r2SCAN gives a Fe atom occupying a Ga lattice site paired with a S atom occupying an O lattice site (Fe_Ga–S_O) in beta-gallium oxide (C2/m) (most favourable atomic arrangement for each defect charge) (remark: not checked against measurements) a ΔV_rel (q = +2, E_F = E_V) of 11.7 Å³ and a relaxation volume ΔV_rel of the +2 charge state, Fermi energy at the conduction band edge of 26.1 Å³.

DD-r²SCAN gives a Be atom occupying a B lattice site paired with the B vacancy (Be_B–V_B) in boron nitride (F-43m) (most favourable atomic arrangement for each defect charge) (remark: the pair may not be bound; not checked against measurements) a ΔV_rel (q = -1, E_F = E_V) of 4.1 Å³, a relaxation volume ΔV_rel of the -1 charge state, Fermi energy at the conduction band edge of 3.5 Å³, a minimum dE_f/dε over defect orientations for biaxial tensile strain in the (001) plane, q = -1, E_F at the VBM of -174 meV/%, a largest (most positive) strain derivative of the formation energy among defect orientations, (001) biaxial tension, charge state -1, Fermi level at the valence band maximum of -142 meV/%, a minimum ∂E_form/∂ε over orientations, uniaxial tension along [110] with lateral relaxation, charge state -1, Fermi level at E_v of -90 meV/% and a strain coefficient of the formation energy (tension positive) for uniaxial loading along [110] with free lateral relaxation, most positive over orientations, charge -1, Fermi level at E_V of -55 meV/%.

HSE06 predicts that a Sc atom occupying a Zr lattice site (Sc_Zr) in m-zirconia (most favourable atomic arrangement for each defect charge) (remark: not checked against measurements) has a ΔV_rel (q = -1, E_F = E_V) of -0.2 Å³, a relaxation volume ΔV_rel of the -1 charge state, Fermi energy at the conduction band edge of 0.4 Å³, a ∂E^f/∂ε_biax, (001) plane, tensile ε > 0, q = -1, E_F = VBM of -37 meV/% and a first derivative of the defect formation energy with respect to tensile strain, [100] uniaxial stress, q = -1, Fermi level pinned at the top of the valence band of -36 meV/%.

r2SCAN predicts that a Re atom occupying a Ga lattice site (Re_Ga) in CuAu-type GaInAs2 (ordered alloy, lowest-energy configuration for each charge state) (remark: not checked against measurements) has a relaxation volume of the defect with charge 0 of -1.4 Å³, a slope of the defect formation energy versus biaxial strain in the (001) plane (tensile positive) for charge state 0 of 10 meV/% and a slope of the formation energy with tensile strain under uniaxial stress along [100] of the tetragonal cell, charge 0 of 5 meV/%.

DD-r²SCAN predicts that a La atom occupying a Zr lattice site paired with an Y atom occupying a Hf lattice site (La_Zr–Y_Hf) in HZO (Pc) (ordered alloy, lowest-energy configuration for each charge state) (remark: not checked against measurements) has a relaxation volume of the defect with charge 0 of 20.7 Å³, a slope of the defect formation energy versus biaxial strain in the (001) plane (tensile positive) for charge state 0 of -327 meV/% and a dE_f/dε (uniaxial stress ∥ [100], tensile ε > 0, q = 0) of -103 meV/%.

r2SCAN gives a Hf atom occupying an Al lattice site paired with a N self-interstitial (Hf_Al–N_i) in wurtzite aluminum nitride (P63mc) (most favourable atomic arrangement for each defect charge) (remark: not checked against measurements) a ΔV_rel (q = +1, E_F = E_V) of 17.8 Å³, a relaxation volume ΔV_rel of the +1 charge state, Fermi energy at the conduction band edge of 24.5 Å³, a ∂E^f/∂ε_biax, (001) plane, tensile ε > 0, q = +1, E_F = VBM of -373 meV/%, a minimum ∂E_form/∂ε over orientations, uniaxial tension along [100] with lateral relaxation, charge state +1, Fermi level at E_v of -173 meV/% and a strain coefficient of the formation energy (tension positive) for uniaxial loading along [100] with free lateral relaxation, most positive over orientations, charge +1, Fermi level at E_V of -68 meV/%.

r2SCAN gives an As atom occupying a Si lattice site paired with a Mg atom occupying a Si lattice site (As_Si–Mg_Si) in 4H-silicon carbide (P63mc) (most favourable atomic arrangement for each defect charge) (remark: not checked against measurements) a ΔV_rel (q = -1, E_F = E_V) of 9.6 Å³, a relaxation volume ΔV_rel of the -1 charge state, Fermi energy at the conduction band edge of 9.2 Å³, a ∂E^f/∂ε_biax, (001) plane, tensile ε > 0, q = -1, E_F = VBM of -229 meV/%, a minimum ∂E_form/∂ε over orientations, uniaxial tension along [100] with lateral relaxation, charge state -1, Fermi level at E_v of -94 meV/% and a strain coefficient of the formation energy (tension positive) for uniaxial loading along [100] with free lateral relaxation, most positive over orientations, charge -1, Fermi level at E_V of -90 meV/%.

HSE06 predicts that an Y atom occupying an Al lattice site paired with the H interstitial (Y_Al–H_i) in α-alumina (R-3c) (most favourable atomic arrangement for each defect charge) (remark: not checked against measurements) has a ΔV_rel (q = -1, E_F = E_V) of 18.2 Å³, a relaxation volume ΔV_rel of the -1 charge state, Fermi energy at the conduction band edge of 10.0 Å³, a ∂E^f/∂ε_biax, (001) plane, tensile ε > 0, q = -1, E_F = VBM of -652 meV/% and a first derivative of the defect formation energy with respect to tensile strain, [100] uniaxial stress, q = -1, Fermi level pinned at the top of the valence band of -228 meV/%.

DD-r²SCAN gives a Ga atom occupying a Si lattice site paired with the H interstitial (Ga_Si–H_i) in alpha-quartz silica (most favourable atomic arrangement for each defect charge) (remark: the pair may not be bound; not checked against measurements) a ΔV_rel (q = -2, E_F = E_V) of 21.9 Å³, a relaxation volume ΔV_rel of the -2 charge state, Fermi energy at the conduction band edge of -19.4 Å³, a ∂E^f/∂ε_biax, (001) plane, tensile ε > 0, q = -2, E_F = VBM of -111 meV/%, a minimum ∂E_form/∂ε over orientations, uniaxial tension along [100] with lateral relaxation, charge state -2, Fermi level at E_v of -62 meV/% and a strain coefficient of the formation energy (tension positive) for uniaxial loading along [100] with free lateral relaxation, most positive over orientations, charge -2, Fermi level at E_V of -40 meV/%.

HSE06 gives a Sn atom occupying a Hf lattice site paired with the Cu interstitial (Sn_Hf–Cu_i) in monoclinic hafnium oxide (P21/c) (most favourable atomic arrangement for each defect charge) (remark: not checked against measurements) a ΔV_rel (q = +1, E_F = E_V) of 7.2 Å³, a relaxation volume ΔV_rel of the +1 charge state, Fermi energy at the conduction band edge of 7.2 Å³, a ∂E^f/∂ε_biax, (001) plane, tensile ε > 0, q = +1, E_F = VBM of -53 meV/% and a first derivative of the defect formation energy with respect to tensile strain, [100] uniaxial stress, q = +1, Fermi level pinned at the top of the valence band of -11 meV/%.

HSE06 predicts that the Au interstitial (Au_i) in α-quartz germanium dioxide (P3121) (in the lowest-lying minimum on its diffusion path) (remark: a rival form or path lies close; not checked against measurements) has a ΔV_rel (q = +1, E_F = E_V) of 19.3 Å³ and a relaxation volume ΔV_rel of the +1 charge state, Fermi energy at the conduction band edge of 28.2 Å³.

HSE06 gives a B atom occupying a Si lattice site paired with a Mg atom occupying a Si lattice site (B_Si–Mg_Si) in β-silicon nitride (most favourable atomic arrangement for each defect charge) (remark: the pair may not be bound; not checked against measurements) a ΔV_rel (q = -3, E_F = E_V) of 3.9 Å³, a relaxation volume ΔV_rel of the -3 charge state, Fermi energy at the conduction band edge of -2.7 Å³, a ∂E^f/∂ε_biax, (001) plane, tensile ε > 0, q = -3, E_F = VBM of -59 meV/%, a minimum ∂E_form/∂ε over orientations, uniaxial tension along [100] with lateral relaxation, charge state -3, Fermi level at E_v of -67 meV/% and a strain coefficient of the formation energy (tension positive) for uniaxial loading along [100] with free lateral relaxation, most positive over orientations, charge -3, Fermi level at E_V of 20 meV/%.

r2SCAN predicts that an Al atom occupying a Sc lattice site paired with the O vacancy (Al_Sc–V_O) in cubic scandium oxide (Ia-3) (most favourable atomic arrangement for each defect charge) (remark: not checked against measurements) has a ΔV_rel (q = +2, E_F = E_V) of -5.0 Å³, a relaxation volume ΔV_rel of the +2 charge state, Fermi energy at the conduction band edge of -2.3 Å³, a minimum dE_f/dε over defect orientations for biaxial tensile strain in the (001) plane, q = +2, E_F at the VBM of 50 meV/%, a largest (most positive) strain derivative of the formation energy among defect orientations, (001) biaxial tension, charge state +2, Fermi level at the valence band maximum of 72 meV/%, a minimum ∂E_form/∂ε over orientations, uniaxial tension along [110] with lateral relaxation, charge state +2, Fermi level at E_v of -26 meV/% and a strain coefficient of the formation energy (tension positive) for uniaxial loading along [110] with free lateral relaxation, most positive over orientations, charge +2, Fermi level at E_V of 76 meV/%.

HSE06 gives Si on Hf's site next to Ti on Hf's site in HfSiO4 (I41/amd) (in its lowest form at each charge) (remark: not checked against measurements) a relaxation volume of the defect with charge 0 of -14.5 Å³, a slope of the defect formation energy versus biaxial strain in the (001) plane (tensile positive) for charge state 0 of 455 meV/%, a dE_f/dε for uniaxial stress ∥ [100] (ε > 0 in tension, q = 0, min. over orientations) of 176 meV/% and a strain derivative of the defect formation energy for uniaxial stress along [100] (tensile strain positive), charge state 0, maximum over defect orientations of 256 meV/%.

DD-r²SCAN predicts that a Zn atom occupying a Sn lattice site paired with the O vacancy (Zn_Sn–V_O) in tetragonal rutile tin dioxide (most favourable atomic arrangement for each defect charge) (remark: not checked against measurements) has a ΔV_rel (q = +1, E_F = E_V) of 1.8 Å³ and a relaxation volume ΔV_rel of the +1 charge state, Fermi energy at the conduction band edge of 10.4 Å³.

r2SCAN predicts that the N interstitial paired with the Y vacancy (N_i–V_Y) in YAl3 (P63/mmc) (in a hole beside the vacant site) has a relaxation volume in a 288-site supercell of -9.8 Å³, a nearest defect atom–Al distance of 1.94 Å, a separation between the N defect and the vacancy center of 3.57 Å and a Bader charge on the N point-defect atom of -2.40 e.

HSE06 predicts that a Ca atom occupying a Ga lattice site paired with a Mg atom occupying a Ga lattice site (Ca_Ga–Mg_Ga) in wurtzite gallium nitride (most favourable atomic arrangement for each defect charge) (remark: not checked against measurements) has a ΔV_rel (q = -1, E_F = E_V) of 13.9 Å³, a relaxation volume ΔV_rel of the -1 charge state, Fermi energy at the conduction band edge of 7.8 Å³, a ∂E^f/∂ε_biax, (001) plane, tensile ε > 0, q = -1, E_F = VBM of -305 meV/% and a first derivative of the defect formation energy with respect to tensile strain, [100] uniaxial stress, q = -1, Fermi level pinned at the top of the valence band of -104 meV/%.

HSE06 gives a Zr atom occupying an Y lattice site paired with the Y vacancy (Zr_Y–V_Y) in cubic yttrium oxide (most favourable atomic arrangement for each defect charge) (remark: not checked against measurements) a ΔV_rel (q = -2, E_F = E_V) of 3.5 Å³, a relaxation volume ΔV_rel of the -2 charge state, Fermi energy at the conduction band edge of -5.7 Å³, a minimum dE_f/dε over defect orientations for biaxial tensile strain in the (001) plane, q = -2, E_F at the VBM of -63 meV/%, a largest (most positive) strain derivative of the formation energy among defect orientations, (001) biaxial tension, charge state -2, Fermi level at the valence band maximum of -11 meV/%, a minimum ∂E_form/∂ε over orientations, uniaxial tension along [110] with lateral relaxation, charge state -2, Fermi level at E_v of -64 meV/% and a strain coefficient of the formation energy (tension positive) for uniaxial loading along [110] with free lateral relaxation, most positive over orientations, charge -2, Fermi level at E_V of 42 meV/%.

HSE06 predicts that a Ti atom occupying a Cd lattice site (Ti_Cd) in zincblende cadmium telluride (most favourable atomic arrangement for each defect charge) (remark: not checked against measurements) has a relaxation volume of the defect with charge 0 of -1.2 Å³, a slope of the defect formation energy versus biaxial strain in the (001) plane (tensile positive) for charge state 0 of 2 meV/% and a dE_f/dε (uniaxial stress ∥ [110], tensile ε > 0, q = 0) of 1 meV/%.

r2SCAN predicts that a Cr atom occupying an Al lattice site (Cr_Al) in rhombohedral perovskite lanthanum aluminate (most favourable atomic arrangement for each defect charge) (remark: rough, as the host's stress is far from linear; not checked against measurements) has a ΔV_rel (q = +2, E_F = E_V) of 1.7 Å³ and a relaxation volume ΔV_rel of the +2 charge state, Fermi energy at the conduction band edge of -0.2 Å³.

HSE06 predicts that In on a lattice site paired with the Cr interstitial (In_Si–Cr_i) in diamond cubic silicon (Fd-3m) (most favourable atomic arrangement for each defect charge) has a ΔV_rel (q = +1, E_F = E_V) of 18.7 Å³, a relaxation volume ΔV_rel of the +1 charge state, Fermi energy at the conduction band edge of 15.8 Å³, a minimum dE_f/dε over defect orientations for biaxial tensile strain in the (001) plane, q = +1, E_F at the VBM of -165 meV/%, a largest (most positive) strain derivative of the formation energy among defect orientations, (001) biaxial tension, charge state +1, Fermi level at the valence band maximum of -100 meV/%, a minimum ∂E_form/∂ε over orientations, uniaxial tension along [110] with lateral relaxation, charge state +1, Fermi level at E_v of -95 meV/% and a strain coefficient of the formation energy (tension positive) for uniaxial loading along [110] with free lateral relaxation, most positive over orientations, charge +1, Fermi level at E_V of -18 meV/%.

PBEsol gives Re on Ta's site in rock-salt TaC (Fm-3m) (remark: not checked against measurements) a relaxation volume of -2.0 Å³, a formation energy sensitivity to equibiaxial tensile strain in the (001) plane, ∂E_form/∂ε of 73 meV/% and a strain derivative of the defect formation energy under uniaxial tension along [100] of 31 meV/%.

HSE06 gives a Hf atom occupying a Ga lattice site (Hf_Ga) in zincblende gallium arsenide (F-43m) (most favourable atomic arrangement for each defect charge) a ΔV_rel (q = +1, E_F = E_V) of 13.5 Å³, a relaxation volume ΔV_rel of the +1 charge state, Fermi energy at the conduction band edge of 32.3 Å³, a ∂E^f/∂ε_biax, (001) plane, tensile ε > 0, q = +1, E_F = VBM of -70 meV/% and a first derivative of the defect formation energy with respect to tensile strain, [110] uniaxial stress, q = +1, Fermi level pinned at the top of the valence band of -34 meV/%.

DD-r²SCAN gives N on O's site next to Ti on Mg's site in MgO (Fm-3m) (in its lowest form at each charge) (remark: not checked against measurements) a relaxation volume of the defect with charge 0 of 4.4 Å³.